At the r2SCAN+D3(BJ) level, a Ta atom occupying a Nb lattice site in Ti₃NbN₄ (Pm-3m, #221) (1 of 4 replaced) shows a density of states within about 0.4 eV of the Fermi level of 0.429 states/eV per atom. At the HSE06 level, a Pt atom occupying a Ni lattice site (next to 4 Cu and 8 Ni) in Co₃Ni₄Cu (P4mm, #99) (x_Pt = 25%) (remark: doubtful: the cell isn't fully relaxed) shows a density of states within about 0.4 eV of the Fermi level of 0.441 states/eV per atom, a spin polarisation near the Fermi level of -48.30 %, a net spin moment of the cell of 8.742 μB and a largest spin moment on one atom of 2.129 μB. At the mBEEF level, a neutral Si-on-Pt antisite defect (4-fold site) in Y₂MnPt₃Si₄ (P-4m2, #115) (30 atoms/cell) shows a density of states within about 0.4 eV of the Fermi level of 0.335 states/eV per atom, a spin polarisation near the Fermi level of -5.87 %, a net spin moment of the cell of 10.72 μB and a largest spin moment on one atom of 3.547 μB. According to PBEsol, Zn substituting for Au in Heusler ZrAu2In (Fm-3m) (1 in 16) has a density of states within about 0.4 eV of the Fermi level of 0.398 states/eV per atom. According to PBEsol, MoIr2Co (Amm2) has a density of states within about 0.4 eV of the Fermi level of 0.749 states/eV per atom, a spin polarisation near the Fermi level of 2.68 % and a largest spin moment on one atom of 0.551 μB. At the mBEEF level, a neutral Au vacancy in LaAu2Ge2 (I4/mmm) (25-atom cell) shows a density of states within about 0.4 eV of the Fermi level of 0.324 states/eV per atom. According to PBEsol, Y₃Sc₅C₂N₂S₄ (Cm, #8) has a density of states within about 0.4 eV of the Fermi level of 0.242 states/eV per atom and an energy of mixing from Y4CNS2 and Sc4CNS2 in the P2/m structure of 35.78 meV/atom. According to r2SCAN, an O atom occupying a N lattice site in W₃Ni₂N (P4₁32, #213) (1 of 4 replaced) has a density of states within about 0.4 eV of the Fermi level of 0.498 states/eV per atom. At the vdW-DF-cx level, neutral O in an interstitial position in In₂BNP₂ (P3m1, #156) (24 atoms/cell) shows a density of states within about 0.4 eV of the Fermi level of 0.095 states/eV per atom. At the optB86b-vdW level, a Ti atom occupying a vanadium lattice site in VRuRhZn (F-43m, #216) (1 of 8 replaced) shows a density of states within about 0.4 eV of the Fermi level of 0.308 states/eV per atom. According to PBEsol, a Zn atom occupying a Ga lattice site (next to 6 Ga, 1 Ni and 6 Pd) in Pd₃NiGa₄ (R3, #146) (x_Zn = 12.5%) has a density of states within about 0.4 eV of the Fermi level of 0.393 states/eV per atom. According to r2SCAN+rVV10, Sc₆Co₃As₂P (C2, #5) has a density of states within about 0.4 eV of the Fermi level of 0.670 states/eV per atom and an energy of mixing from Sc2CoAs and Sc2CoP in the Amm2 structure of 2.455 meV/atom. According to HSE06, a neutral K-site vacancy in K₂HfTaO₆ (Fm-3m, #225) (40 atoms/cell) has a density of states within about 0.4 eV of the Fermi level of 0.451 states/eV per atom. According to r2SCAN+rVV10, neutral H in an interstitial position in PtNi₃ (Cmmm, #65) (32 atoms/cell) has a density of states within about 0.4 eV of the Fermi level of 1.101 states/eV per atom, a spin polarisation near the Fermi level of -72.79 %, a net spin moment of the cell of 21.55 μB and a largest spin moment on one atom of 0.876 μB. At the PBEsol level, VO (P4/nmm, #129) shows a density of states within about 0.4 eV of the Fermi level of 0.806 states/eV per atom. According to LDA, a neutral Mo-on-Zr antisite defect (site 2 of 2) in Hf₂Zr₂MoC₅ (R3m, #160) (30 atoms/cell) has a density of states within about 0.4 eV of the Fermi level of 0.292 states/eV per atom. According to HSE06, a Mo atom occupying a Ge lattice site in Ni₂Ge (P6₃/mmc, #194) (x_Mo = 16.7%) has a density of states within about 0.4 eV of the Fermi level of 0.369 states/eV per atom. At the HSE06 level, a neutral Fe-on-Co antisite defect (site 2 of 3) in FeCo₅Al₆ (Cmmm, #65) (36 atoms/cell) shows a density of states within about 0.4 eV of the Fermi level of 0.160 states/eV per atom. According to LDA, Fe₆InGaB (P-6, #174) has a density of states within about 0.4 eV of the Fermi level of 0.856 states/eV per atom, a spin polarisation near the Fermi level of -31.47 %, a largest spin moment on one atom of 2.187 μB, a magnetocrystalline anisotropy (positive for an easy axis) of -0.073 meV/atom, a magnetocrystalline anisotropy per volume (positive for an easy axis) of -1.024 MJ/m³ and an orbital moment of the most magnetic element of 0.049 μB. At the TPSS level, a C atom occupying a Ge lattice site (site 2 of 6) in ordered Sn₀.₃Ge₀.₆Si₀.₁ (Cm, #8) (1 of 18 replaced) shows a density of states within about 0.4 eV of the Fermi level of 0.083 states/eV per atom. According to PBEsol, Ni₅Al₃ (Cmmm, #65) has a density of states within about 0.4 eV of the Fermi level of 0.459 states/eV per atom. According to r2SCAN+SOC, a neutral Pt-site vacancy in Pt₂CuZn (I4/mmm, #139) (32 atoms/cell) has a density of states within about 0.4 eV of the Fermi level of 0.423 states/eV per atom. At the optB88-vdW level, ordered CuBr₀.₅Cl₁.₅ (Pm, #6) shows a density of states within about 0.4 eV of the Fermi level of 0.815 states/eV per atom and a largest spin moment on one atom of 0.001 μB. According to PBEsol, an O atom occupying a C lattice site (next to 6 Ta) in Ta₄VC₅ (I4/mmm, #139) (1 of 25 replaced) (remark: doubtful: the cells may differ in a second way, such as a distortion that only some of them made, so their differences needn't come from the stated change) has a density of states within about 0.4 eV of the Fermi level of 0.407 states/eV per atom.